DFT results

[r²SCAN] indium(III) arsenide(111) slab (F-43m, no. 216), 21.2 Å thick slab, stepped cut, 8.64 × 8.64 Å surface cell, γ = 60°, As atom 0.07 Å below the topmost atom on one of the two faces (remark: may depend on the slab's thickness): Bader charge = -0.61 e, minimum As-In distance = 2.598 Å
[r²SCAN] strontium titanium oxide(110) slab (Pm-3m, no. 221), ideal cubic perovskite, 16.6 Å stepped slab in a 5.52 Å by 7.81 Å cell, the O atom sitting 1.01 Å below the topmost atom (remark: in r2SCAN the structure is unstable, or nearly so, even before it's strained; may depend on the slab's thickness): Bader charge = -1.33 e, minimum O-Ti distance = 1.973 Å
[r²SCAN] gallium(III) phosphide(111) slab (F-43m, no. 216), 18.9 Å thick slab, stepped cut, 7.71 × 7.71 Å surface cell, γ = 60°, P atom 0.09 Å below the topmost atom on one of the two faces (remark: may depend on the slab's thickness): Bader charge = -0.73 e, minimum P-Ga distance = 2.289 Å
[r²SCAN] lithium fluoride(111) slab (Fm-3m, no. 225), 16.1 Å thick slab, stepped cut, 5.64 × 5.64 Å surface cell, γ = 60°, F atom 0.87 Å below the topmost atom on one of the two faces (remark: a lower structure may be missing; may depend on the slab's thickness): Bader charge = -0.91 e, minimum F-Li distance = 1.784 Å
[r²SCAN] tantalum mononitride(110) slab (Fm-3m, no. 225), 15.5 Å slab, a cut that shares one atomic plane's atoms between the two sides, with N outermost on one side and Ta on the other, reconstructed in a cell of 3.11 × 8.79 Å, on the side cut with N outermost, for the N atom 2.40 Å below the outermost atom (remark: in r2SCAN the structure is unstable, or nearly so, even before it's strained; may depend on the slab's thickness; r2SCAN probably overstates the clean faces' magnetism; the clean faces are a reconstruction, which may need heat to form; the slab may have begun to change phase, so it may depend on the thickness; the slab has begun to turn into another phase): Bader charge = -1.58 e, minimum N-Ta distance = 1.931 Å
[r²SCAN] iridium monosilicide(100) slab (Pnma, no. 62), MnP-type structure, axes b < a < c, 16.6 Å slab, with a stepped cut in a cell of 6.50 × 7.06 Å at 63°, on one of the slab's two faces, for the Si atom 0.71 Å below the outermost atom: Bader charge = 1.28 e, minimum Si-Ir distance = 2.296 Å